{"formula": "monoclinic HfTe₃ (001)/thortveitite-type Lu₂Si₂O₇ (010)", "xc": "r²SCAN+rVV10", "remark": "this method failed a lab check: work of separation", "ideal work of separation (W_sep) [J m-2]": 0.44}
{"formula": "PtTe₂ on 3C-SiC (100)", "xc": "r2SCAN", "interface energy per unit area [J m-2]": 1.33}
{"formula": "1T-PtTe₂ (0001)/tetragonal PdSe (100)", "xc": "r²SCAN+rVV10", "shortest film–substrate distance [angstrom]": 2.58, "dipole-induced potential shift at the interface [eV]": -0.95}
{"formula": "Ni₂Si on Si (110), with segregated B", "xc": "r2SCAN", "interface energy per unit area [J m-2]": 1.13}